Calculated properties

Within diffusion Monte Carlo on cohesion (with LDA's fixed nodes, against r2SCAN), CaI2 [P42/mnm] is found to have a DMC correction to the cohesive energy of 0.03 eV per atom.
Cd2Cr2C [P-3m1, no. 164] was studied in PBEsol, where its ρ equals 8.38 g/cm³, its E_hull (compound itself excluded from the hull) equals 110 meV/atom and its electronic density of states at the Fermi level N(EF) equals 0.82 per eV per atom.